According to HSE06 hybrid DFT, Li2BiSbS4 [C2, no. 5] has a calculated energy gap of 0.89 eV.
At the HSE06 hybrid DFT level, BaLa2SiN4 [I-42d, no. 122] shows a calculated energy gap of 2.27 eV.